First-principles data

BeTaB(10-11) surface in P-6m2, No. 187 by the study of adsorption in BEEF-vdW (on RPBE's structures) → BEEF-vdW ensemble uncertainty in the H adsorption energy 0.08 eV, BEEF-vdW ensemble spread in ΔE_ads(CO) 0.27 eV, BEEF-vdW ensemble spread of the difference between the H* and CO* binding energies 0.26 eV
In6Au3Sr2(11-21) surface in P-62m, No. 189 by the study of adsorption in BEEF-vdW (on RPBE's structures) → BEEF-vdW ensemble uncertainty in the H adsorption energy 0.10 eV, BEEF-vdW ensemble uncertainty in the O adsorption energy 0.41 eV, BEEF-vdW ensemble standard deviation of E_ads(H) − E_ads(O) 0.46 eV
MgSrGe(101) surface in Pnma, No. 62 by the study of adsorption in BEEF-vdW (on RPBE's structures) → BEEF-vdW ensemble uncertainty in the H adsorption energy 0.17 eV, BEEF-vdW ensemble spread in ΔE_ads(CO) 0.31 eV, BEEF-vdW ensemble spread of the difference between the H* and CO* binding energies 0.24 eV
BaNi3Si2 in P63/mmc, (0001) surface by the study of adsorption in BEEF-vdW (on RPBE's structures) → BEEF-vdW ensemble uncertainty in the H adsorption energy 0.16 eV, BEEF-vdW ensemble spread in ΔE_ads(CO) 0.14 eV, BEEF-vdW ensemble spread of the difference between the H* and CO* binding energies 0.19 eV
FeSi-type chromium monosilicide(100) surface by the study of adsorption in BEEF-vdW (on RPBE's structures) → BEEF-vdW ensemble uncertainty in the H adsorption energy 0.09 eV, BEEF-vdW ensemble spread in ΔE_ads(CO) 0.21 eV, BEEF-vdW ensemble spread of the difference between the H* and CO* binding energies 0.19 eV
Mo2NiB2 in Immm, (112) surface by the study of adsorption in BEEF-vdW (on RPBE's structures) → BEEF-vdW ensemble uncertainty in the H adsorption energy 0.07 eV, BEEF-vdW ensemble spread in ΔE_ads(CO) 0.16 eV, BEEF-vdW ensemble spread of the difference between the H* and CO* binding energies 0.10 eV
Mn5Ge(010) surface in Cmmm, No. 65 by the study of adsorption in BEEF-vdW (on RPBE's structures) → BEEF-vdW ensemble uncertainty in the H adsorption energy 0.39 eV, BEEF-vdW ensemble spread in ΔE_ads(CH3) 0.16 eV, BEEF-vdW ensemble spread of the difference between the H* and CH3* binding energies 0.39 eV
Chevrel-phase Mo3S4(10-11) surface by the study of adsorption in BEEF-vdW (on RPBE's structures) → BEEF-vdW ensemble uncertainty in the H adsorption energy 0.11 eV, BEEF-vdW ensemble spread in ΔE_ads(CO) 0.13 eV, BEEF-vdW ensemble spread of the difference between the H* and CO* binding energies 0.17 eV
Ta3S4(10-10) surface in P63/m, No. 176 by the study of adsorption in BEEF-vdW (on RPBE's structures) → BEEF-vdW ensemble uncertainty in the H adsorption energy 0.10 eV, BEEF-vdW ensemble spread in ΔE_ads(CO) 0.19 eV, BEEF-vdW ensemble spread of the difference between the H* and CO* binding energies 0.15 eV
Ti3CN2(10-12) surface in P-3m1, No. 164, slab: large by the study of adsorption in BEEF-vdW (on RPBE's structures) → BEEF-vdW ensemble uncertainty in the H adsorption energy 0.11 eV
Pd4LaCa3(104) surface in P4/mmm, No. 123 by the study of adsorption in BEEF-vdW (on RPBE's structures) → BEEF-vdW ensemble uncertainty in the H adsorption energy 0.08 eV
calcium magnesium silicide(101) surface in Pnma, No. 62 by the study of adsorption in BEEF-vdW (on RPBE's structures) → BEEF-vdW ensemble uncertainty in the H adsorption energy 0.17 eV, BEEF-vdW ensemble spread in ΔE_ads(CO) 0.30 eV, BEEF-vdW ensemble spread of the difference between the H* and CO* binding energies 0.24 eV